the gas-phase reaction MoOBr4 → MoBr4 + O
functional: a collision-limit estimate on ωB97M-V//PBE0-D3(BJ) with Lindemann falloff
remark: not checked against measurements; unsure, as CCSD(T) disagrees
log10 of the upper-bound rate coefficient in s⁻¹ (300 °C, 100 Pa N₂ buffer gas): -20.5

the gas-phase reaction MoHCp(CO)3 → MoH(CO)3 + Cp
functional: a collision-limit estimate on ωB97M(2)//PBE0-D3(BJ) with Lindemann falloff
remark: not checked against measurements; far from the other functionals
log10 of the upper-bound rate coefficient in s⁻¹ (300 °C, 100 Pa N₂ buffer gas): -27.8

the gas-phase reaction CH2NH → CH2N + H
functional: a collision-limit estimate on ωB97M(2)//PBE0-D3(BJ) with Lindemann falloff
remark: not checked against measurements
log10 of the upper-bound rate coefficient in s⁻¹ (300 °C, 100 Pa N₂ buffer gas): -20.6

gas-phase reaction CH3CH(CH3)NCCH2 → CH3CHCH3 + CH2CN
functional: a collision-limit estimate on PBE0-D3(BJ) with Lindemann falloff
remark: not checked against measurements
log10 of the upper-bound rate coefficient in s⁻¹ (300 °C, 100 Pa N₂ buffer gas): -0.8

gas-phase reaction TaH3Cp2 → TaHCp2 + H2
functional: a collision-limit estimate on CCSD(T)//PBE0-D3(BJ) with Lindemann falloff
remark: not checked against measurements; the products need a change of spin
log10 of the upper-bound rate coefficient in s⁻¹ (300 °C, 100 Pa N₂ buffer gas): 5.6

the gas-phase reaction Al(iPr-amd)(CH3)2 → Al(CH3)2 + iPr-amd, iPr-amd: N,N'-diisopropylacetamidinate
functional: a collision-limit estimate on r2SCAN-D4//PBE0-D3(BJ) with Lindemann falloff
remark: not checked against measurements
log10 of the upper-bound rate coefficient in s⁻¹ (300 °C, 100 Pa N₂ buffer gas): -23.7

the gas-phase reaction Al(CH3)2I → Al(CH3)2 + I
functional: a collision-limit estimate on PBE0-D3(BJ) with Lindemann falloff
remark: not checked against measurements
log10 of the upper-bound rate coefficient in s⁻¹ (300 °C, 100 Pa N₂ buffer gas): -16.0

gas-phase reaction SiCl2I2 → SiCl2I + I
functional: a collision-limit estimate on ωB97M(2)//PBE0-D3(BJ) with Lindemann falloff
remark: not checked against measurements
log10 of the upper-bound rate coefficient in s⁻¹ (300 °C, 100 Pa N₂ buffer gas): -11.2

gas-phase reaction MoF4 → MoF3 + F
functional: a collision-limit estimate on r2SCAN-D4//PBE0-D3(BJ) with Lindemann falloff
remark: not checked against measurements
log10 of the upper-bound rate coefficient in s⁻¹ (300 °C, 100 Pa N₂ buffer gas): -25.0

gas-phase reaction SiCl3CH2CHCH2 → SiCl3CHCHCH2 + H
functional: a collision-limit estimate on PBE0-D3(BJ) with Lindemann falloff
remark: not checked against measurements
log10 of the upper-bound rate coefficient in s⁻¹ (300 °C, 100 Pa N₂ buffer gas): -14.5

gas-phase reaction Al(CH3)2I → Al(CH3)I + CH3
functional: a collision-limit estimate on ωB97M(2)//PBE0-D3(BJ) with Lindemann falloff
remark: not checked against measurements
log10 of the upper-bound rate coefficient in s⁻¹ (300 °C, 100 Pa N₂ buffer gas): -13.4

gas-phase reaction Ir(MeCp)(cod) → Ir(cyclo[CH2CH2CHCHCH2CHCHCH])(MeCp) + H, cod: 1,5-cyclooctadiene
functional: a collision-limit estimate on ωB97M(2)//PBE0-D3(BJ) with Lindemann falloff
remark: not checked against measurements
log10 of the upper-bound rate coefficient in s⁻¹ (300 °C, 100 Pa N₂ buffer gas): -18.0